First-principles data

Q: What does HSE give for MgNbCo₂ in Fm3̄m, cubic (remark: doubtful)?
A: The formation energy is -0.1 eV/atom.

Task: estimate the BLYP result for Ru₂BiSb in Pmc2₁, orthorhombic (superlattice, 1/1 stacking) (remark: doubtful: it includes the strain energy of another functional's geometry).
Answer: formation energy 0.4 eV/atom

Q: What does r²SCAN give for Ta3Nb3GaPt in R3 (1 + 1 superlattice)?
A: The formation energy is -0.3 eV/atom.

Q: What does vdW-DF-cx give for InBiV2O8 in P2/c (2 + 2 superlattice) (remark: doubtful: it includes the strain energy of another functional's geometry)?
A: The formation energy is -2.2 eV/atom.

Q: What does DFT-LDA give for TaNbCr₂C₂ in P3m1, trigonal (remark: doubtful: it includes the strain energy of another functional's geometry)?
A: The formation energy is -0.3 eV/atom.

Q: What does DFT-LDA give for CsLaCdS₃ in Cmcm, orthorhombic?
A: The formation energy is -1.6 eV/atom.

Q: What does r²SCAN give for Ga₄AsPSb₂ in C2/m, monoclinic (superlattice, 1/1 stacking) (remark: doubtful: it includes the strain energy of another functional's geometry)?
A: The formation energy is 0.0 eV/atom.

Task: estimate the GGA-PBEsol result for La₂Cu₂Zn₄SiGe in Pmm2, orthorhombic (superlattice, 1/1 stacking).
Answer: formation energy -0.5 eV/atom

Task: estimate the MACE-MPA-0 (machine-learned potential) result for LaRuGe in P4/nmm, tetragonal.
Answer: formation energy -0.7 eV/atom

Q: What does r²SCAN give for HfZrAl in C2/m, monoclinic (superlattice, 2/2 stacking)?
A: The formation energy is -0.3 eV/atom.

Q: What does PET-OMat-S (machine-learned potential) give for MnAl₂Ga in P6₃/mmc, hexagonal?
A: The formation energy is -0.1 eV/atom.

Q: What does OFR2 give for CrFeCoRu in I4̄m2, tetragonal (superlattice, 1/1 stacking) (remark: doubtful: it includes the strain energy of another functional's geometry)?
A: The formation energy is 0.1 eV/atom.